First-principles data

Within HSE06, the neutral Va_P defect in VPO4F (C2/c, monoclinic) (28-atom supercell) is found to have a calculated largest energy gap near the Fermi level of 2.426 eV, a calculated HOMO-LUMO gap of 0.000 eV, a total spin magnetic moment of the cell of 1 μ_B and a largest local magnetic moment (spin contribution) of 0.197 μ_B. Within PBEsol, a neutral Ga-on-In antisite (site 1 of 2) in Sc2In2GaN5 (R3m) (30-atom cell) is found to have an average outward breathing displacement of the defect's nearest neighbours of -0.097 angstrom and a max. displacement of host atoms of 0.357 angstrom. The (0001) surface of NiAl6 (R-3) (11.2 Å film) was studied in LDA (remark: doubtful: it includes the strain energy of another functional's geometry), where its surface energy γ equals 1.00 J/m^2. Within r2SCAN+SOC, the (11-20) surface of CaSn2Te3 (P-3m1) (8.9 Å film) (remark: doubtful: it includes the strain energy of another functional's geometry) is found to have a surface energy γ of 0.32 J/m^2. ZrW2Cr3N6 (P312) was studied in MS-PBEl, where its magnetization M equals 0.46 Bohr magnetons per atom. Within PBEsol, the (110) surface of K2NiF6 (Fm-3m) (5.7 Å film) is found to have an ionisation energy of 7.86 eV. Within HSE06, HoRu2Si2 (holmium ruthenium silicide) (I4/mmm, tetragonal) is found to have a magnetization M of 0.82 Bohr magnetons per atom. Within B1WC, CdSe (cadmium selenide) (P4_2/mnm, tetragonal) is found to have a calculated energy gap of 1.58 eV. As measured, CdSe (hexagonal, P63mc) has a band gap of 1.7 eV. Within r2SCAN, the (001) surface plane of CaZnP (calcium zinc phosphide) (C2/m, monoclinic) (film thickness 12.5 Å) is found to have an ionisation energy of 3.01 eV. Zr5MnSb2 (zirconium manganese antimonide) (I4/mcm, tetragonal) was studied in MS-PBEl, where its calculated energy gap equals 0.00 eV. The (001) surface of Fe2IrRh6 (C2/m) (12.9 Å film) was studied in r2SCAN, where its E_vac − E_F equals 4.97 eV. The Hf_Y defect in YPtP (yttrium platinum phosphide) (P-6m2, hexagonal) (substitution level 1/12) was studied in LDA, where its average DOS within approximately ±0.4 eV of the Fermi level equals 0.392 states/eV per atom. Within HSE06, the Mg_Ti defect in MgAgAs-type PtTiGe (substitution level 1/8) (remark: doubtful: it includes the strain energy of another functional's geometry) is found to have a ΔE_sub of 2.06 eV. Within HSE12s, the (010) surface plane of Hf-Nb-Sn compound HfNb2Sn (P2_1/m, monoclinic) (film thickness 7.2 Å) is found to have an E_vac − E_F of 3.82 eV. Within HSE06, the (010) surface plane of Cu2BaSb2Se6 (P-1, triclinic) (film thickness 6.8 Å) is found to have an average nearest-neighbor distance ⟨d_NN⟩ of 2.507 angstrom, a film thickness (nucleus to nucleus) of 5.006 angstrom and a shortest interatomic distance of 2.398 angstrom. Within PBEsol, the (001) surface plane of Y4CTe2 (C2/m, monoclinic) (film thickness 7.3 Å) (remark: doubtful: the average over energy may be far from the value at the Fermi level itself, and can even change the other way) is found to have an average DOS within approximately ±0.2 eV of the Fermi level of 0.673 states/eV per atom. Within LDA, the Sc-Zn-Ga compound ScZn2Ga (P4/mmm, tetragonal) is found to have an average DOS within approximately ±0.4 eV of the Fermi level of 0.557 states/eV per atom. Within PBEsol, the (100) surface plane of LaYS3 (lanthanum yttrium sulfide) (P2_1/m, monoclinic) (film thickness 15.6 Å) is found to have a surface energy γ of 0.59 J/m^2. The (10-10) surface plane of C14 V2Zr (film thickness 8.9 Å) was studied in HSE12s (remark: doubtful: it includes the strain energy of another functional's geometry), where its surface energy γ equals 1.87 J/m^2. Within vdW-DF3-opt1, the (101) surface of BaBiS2F (P4/nmm) (11.8 Å film) is found to have an ionisation energy of 4.20 eV. Within LDA, the O_N defect (site 1 of 4) in In3Ga2AlN6 (indium gallium aluminum nitride) (R3, rhombohedral) (with 16.7% oxygen) is found to have a calculated largest energy gap near the Fermi level of 0.468 eV and a calculated HOMO-LUMO gap of 0.000 eV. Within BEEF-vdW, Pb2AuAgNa2Se4 (P-1, triclinic) is found to have an E_form of -0.60 eV atom⁻¹. Within HSE06, the (101) surface of Nb5AlSn2 (I4/mcm) (11.6 Å film) is found to have an E_vac − E_F of 4.06 eV. The (10-11) surface plane of Cu3Ge (copper germanide) (P6_3/mmc, hexagonal) (film thickness 12.2 Å) was studied in r2SCAN, where its surface energy γ equals 1.33 J/m^2.